According to r2SCAN+rVV10, La2MnScSe6 (P21/c) has a net magnetization of 0.00 μB per atom.

According to r2SCAN meta-GGA, strontium plutonate (Imma) has a net magnetization of 0.00 μB per atom.

According to r2SCAN+rVV10, TcHICl6 (P1) has a net magnetization of 0.00 μB per atom.

According to r2SCAN+U, Np(OH)2Cl (P21/m) has a net magnetization of 0.00 μB per atom.

At the r2SCAN meta-GGA level, Hf3Mn8Ga (P3m1) shows a net magnetization of 0.00 μB per atom.

According to r2SCAN meta-GGA, Sc2Se (P63/mmc) has a net magnetization of 0.49 μB per atom.

According to r2SCAN+U, Sr3CeFe2O9 (P-3m1) has a net magnetization of 0.53 μB per atom.

According to r2SCAN meta-GGA, TiMnFe2 (P4/mmm) has a net magnetization of 1.67 μB per atom.

According to r2SCAN+U, double perovskite Sr2MnTeO6 (P21/c) has a net magnetization of 0.00 μB per atom.

According to r2SCAN meta-GGA, CuMg14ZnO16 (Pmmm) has a net magnetization of 0.00 μB per atom.

According to r2SCAN+U, Na6VF8 (Fm-3m) has a net magnetization of 0.20 μB per atom.

According to r2SCAN meta-GGA, KNa3Pa2S6 (C2/m) has a net magnetization of 0.00 μB per atom.